Calculated properties

| crystal | symmetry | method | remark | formation energy per atom [eV per atom] |
|---|---|---|---|---|
| cesium lead oxide (Cs2PbO2) | P-1 | TPSS | doubtful: it includes the strain energy of another functional's geometry | -1.22 |